formula	symmetry	system	theory	remark	result
dissociative attachment process e + WO2F → O⁻ + WOF in the gas phase	-	-	B2GP-PLYP-D3(BJ)//ωB97X-D3(BJ)	not checked against measurements	thermochemical threshold energy at 0 K 5.95 eV
AlCl3 on hydroxylated β-phase Ga2O3(010), 5.8 terminal and 5.8 bridging OH per nm²	-	adsorbed as the whole molecule, 0.73 per square nanometre	rev-vdW-DF2//r²SCAN+rVV10	not checked against measurements; counts from the monomer, though the vapour can be largely dimers; at best metastable, as a reacted form is lower in r2SCAN+rVV10	adsorption energy (negative if bound) -2.28 eV
Al2 Cu1	I4/mcm	N atoms randomly occupying interstitial sites, 11.9 defects per 100 lattice sites	r²SCAN on PBEsol geometries	a cell changed shape, which a film might not allow	rough share of the projected density of states at the Fermi level (on Cu) 53 %; rough share of the projected density of states at the Fermi level (on Al) 37 %; rough share of the projected density of states at the Fermi level (on N) 10 %
4H-polytype SiC(000-1) otherwise covered by H	-	reaction C2H5* → H* + C2H4(g) (β-hydride elimination; the group's β H atom goes to the C atom that bore the alkyl) at two neighbouring top atoms (C-C2H5 and C-H), in-plane supercell area 0.98 nm²	transition-state theory on rev-vdW-DF2//r²SCAN+rVV10	not checked against measurements; a lower path may exist	log10 of the rate constant of crossing the barrier in s⁻¹ (1100 °C) 1.2; log10 of the rate constant of crossing the barrier in s⁻¹ (1350 °C) 3.3; log10 of the rate constant of crossing the barrier in s⁻¹ (1600 °C) 4.9
unsupported 8-cation-layer Hf0.5Zr0.5O2 (110) slab cleaved from the monoclinic P21/c phase	-	Hf and Zr ordered on alternate planes, bare slab biaxially strained by +1.5%	r²SCAN+rVV10	not checked against measurements	mean bond length of O bound to 2 cations (at the face with the lower vacuum level) 1.99 Å; mean Bader charge of O bound to 2 cations (at the face with the lower vacuum level) -1.24 e; mean bond length of O bound to 3 cations (at the face with the lower vacuum level) 2.12 Å; mean Bader charge of O bound to 3 cations (at the face with the lower vacuum level) -1.32 e
Al1 N1	-	Ge_N, charge -1, atom: Al with 3 N at 1.89 to 1.90 Å and 1 Ge at 2.20 Å, 2.2 Å from the defect	PBEsol ΔSCF on r²SCAN geometries	such values missed their lab check, which had only other elements	core-level Al 2p binding-energy shift (relative to the perfect crystal) -1.35 eV
clean (111) surface of rhodium	-	C atom (bonded to 3 H and C; one of 2 alike) of intact adsorbed Ru(EtCp)2, surface concentration Γ = 1.01 nm⁻²	r²SCAN ΔSCF on r²SCAN+rVV10 geometries	not checked against measurements; partly dissociated, with a bond stretched by over 18%	core-level C 1s binding-energy shift (relative to C bonded to 3 H and C in gaseous Ru(EtCp)2, after adding the adsorbate-free surface's work function) -0.79 eV; initial-state part of the C 1s shift (relative to C bonded to 3 H and C in gaseous Ru(EtCp)2, after adding the adsorbate-free surface's work function) 1.26 eV; final-state (screening) part of the C 1s shift (relative to C bonded to 3 H and C in gaseous Ru(EtCp)2, after adding the adsorbate-free surface's work function) -2.05 eV
fcc rhodium(111) electrodes sandwiching roughly 10 Å of melt-quenched Ti3SiN4	-	lowest-E of 3 small samples, bottom → top, close-packed rows ∥, leads aligned	LAK + Landauer transport	the same calculation in r2SCAN missed its lab check on sharp joins of pure metals; a learned potential made the glass	specific resistance 11.0 fΩ m²; mean electron reflection probability 96.1 %; Landauer conductance per area 0.08754 ×10¹⁵ S/m²
bare hexagonal La2O3(0001)	-	reaction La* + SnCl4(g) → [1 Sn in La's place, with 1 Cl adsorbed]* + LaCl3(g) at a top La atom (originally bonded to 6 O), 1.20 nm² cell	HSE06-D3(BJ)//r²SCAN+rVV10	not checked against measurements	reaction energy of the conversion 0.61 eV
the reaction CCCC* → 2 C2* on Al/Sc-terminated Al3Sc(111)	-	-	RPBE//rev-vdW-DF2	-	activation barrier from the adsorbed reactant 1.11 eV
Li adatom on the Al/Li-terminated L1_2-Al3Li(110) surface	-	as-cleaved surface cell kept, top atoms shifted to the lowest minimum found	RPBE	the same calculation in r2SCAN missed its lab check on pure metals' adatoms; this form of the face wouldn't be stable in equilibrium	migration barrier (along [001]) 0.51 eV; migration barrier (across [001]) 0.51 eV
zinc-blende SiGe	F-43m	V_Ge, an ordered alloy, charge 0, atom: Si with 4 Ge at 2.38 to 2.41 Å, 4.7 Å from the defect	r2SCAN meta-GGA	metastable, as the same atoms form a lower defect	Bader charge of Si (ground state) 0.36 e; change in the Bader charge of Si (from the perfect crystal) 0.01 e
β-Si3N4	-	Rh_Si, net magnetization 1 μB (q = 0), 2 μB (q = -1)	r2SCAN meta-GGA	this method missed its lab check	transition level above valence band (0/-1) 1.72 eV; transition level below conduction band (0/-1) 3.27 eV
CH3N* dissociation to CH3* + N* at the (10-15) surface of ruthenium	-	-	r²SCAN+rVV10//rev-vdW-DF2	not checked against measurements	reaction energy (each species adsorbed separately) -0.63 eV
alpha-Al2O3	R-3c	C_Al, charge +1, atom: Al with 6 O at 1.79 to 2.26 Å, 3.1 Å from the defect	r2SCAN meta-GGA	-	Bader charge of Al (ground state) 2.50 e; change in the Bader charge of Al (from the perfect crystal) -0.01 e
precomplex for the vapor-phase conversion of WCl5 and SiH3NHSiH3 into W(N(SiH3)2)Cl4 and HCl	-	doublet; second reactant: a molecular model of an imide bridge; surface modeled: silicon nitride	ωB97X-D3(BJ)	-	W-Cl distance (bond that the reaction breaks) 2.29 Å; W-Cl Mayer bond order (bond that the reaction breaks) 1.11; H-N distance (bond that the reaction breaks) 1.02 Å; H-N Mayer bond order (bond that the reaction breaks) 0.88; W-N distance (bond that the reaction forms) 2.27 Å; W-N Mayer bond order (bond that the reaction forms) 0.43
single Ir adatom on Ir(111) with the in-plane lattice compressed by 1.5% in both directions	-	-	GGA-PBEsol	the same calculation in r2SCAN+rVV10 missed its lab check on metal adatoms	adsorption energy from the free atom (negative if bound) -5.983 eV
amorphous InZnO_x (In/Zn = 1/2)	-	In atom (bonded to 5 O; 3.99 Å from the defect) at an O vacancy holding two H (charge 0; as two H on metals; the missing O was bonded to 4 In; nearest metals In at 2.3 Å, In at 2.6 Å, In at 2.6 Å, In at 2.8 Å and Zn at 3.0 Å)	r2SCAN meta-GGA	not checked against measurements; a learned potential made the glass; with the core hole its sign may differ	initial-state In 1s binding-energy shift (relative to its element's mean in the defect-free film) -0.04 eV; initial-state In 1s binding-energy shift (relative to the same atom without the defect) -0.17 eV
Mo(NtBu)2(NMe2)2 adsorbed on amorphous SiO2 with 4.1 Si-CH3 per nm²	-	adsorbed as the whole molecule, 0.34 per square nanometre	rev-vdW-DF2//r²SCAN+rVV10	not checked against measurements; one small patch, and a learned potential made the glass	adsorption energy (negative if bound) -0.78 eV
normal Si-Si linkage near the interface of Si-lattice-matched strained Si0.5Ge0.5(001) with SiO2	-	1.6 Å into the Si0.5Ge0.5 from interface 1, total charge 0, reaction: among the atoms of Si-Si + H2O, a step that breaks Si-Si and O-H and forms Si-O, Si-H and Si-O	HISS	one path at one site in one model; not checked against measurements	energy of the initial state relative to the neutral site alone and H2O in the gas -0.13 eV; energy of the final state relative to the neutral site alone and H2O in the gas 0.20 eV
AlMe2(OiPr) adsorbed on bare TiN(100)	-	adsorbed as the whole molecule, 0.86 per square nanometre	r²SCAN+rVV10	-	deformation energy of the surface 0.32 eV; deformation energy of the adsorbate 0.91 eV; interaction energy of the deformed adsorbate and surface -4.11 eV; nonlocal dispersion term of the adsorption energy -0.70 eV
single Si adatom on θ-TaN(0001), with a full layer of NH in the places of the next N	-	-	transition-state theory on RPBE	the same calculation in r2SCAN+rVV10 missed its lab check on barriers; an idealized termination; the prefactor is assumed, and may be tenfold off	rate per path of hopping in the easiest direction (25 °C) 53 s⁻¹; rate per path of hopping in the easiest direction (100 °C) 11000 s⁻¹; rate per path of hopping in the easiest direction (250 °C) 5.3e+06 s⁻¹; rate per path of hopping in the easiest direction (400 °C) 1.8e+08 s⁻¹
gas-phase reaction SiMe(NMe2)3 → Si(NMe2)3 + Me	-	-	ωB97M(2)//PBE0-D3(BJ)	-	bond dissociation enthalpy at 298 K 393.0 kJ/mol
CH2CHCHCH2 adsorbed on Mo(110)	-	-	RPBE//rev-vdW-DF2	the same calculation in rev-vdW-DF2 missed its lab check on binding energies	harmonic free energy of adsorption at 10 Pa (200 °C) -0.20 eV; harmonic free energy of adsorption at 10 Pa (300 °C) 0.09 eV; harmonic free energy of adsorption at 10 Pa (400 °C) 0.38 eV